CoAl4 (R-3m) | LDA | magnetic moment 0.1 μB/atom